Calculated properties

Formula; Space group; Theory; Calculated bandgap energy [eV]
Cs₃RbAg₂F₉; P3̄m1; r²SCAN; 0.52
Y₂Cu₂O₅; Pnma; HSE06; 2.38